HSE06 run on monoclinic hafnium(IV) oxide in P2_1/c, monoclinic, W_Hf-H_i, charge -1, spin 1, about C1 symmetry, nucleus: W with 1 H at 1.64 Å and 7 O at 2.01 to 2.67 Å, part of the defect and with the most spin (remark: transition-metal guests' couplings missed their lab check; the orbital term is left out, and may be large; the isotropic part lacks core polarization; in a test radical the isotropic part was over 25% off the all-electron value) finished: anisotropic ¹⁸³W hyperfine coupling constant b (A∥ = a + 2b) = 12.2 MHz